* Ag2BiGaSe4 (space group I-4): r²SCAN m_e* 0.47 m₀